{"compound": "Be4NiSi", "space_group": "F-43m", "system": "neutral beryllium vacancy defect, relative to the pure elements, supercell of 24 atoms", "method": "DFT-PBEsol", "formation energy [eV]": 0.15}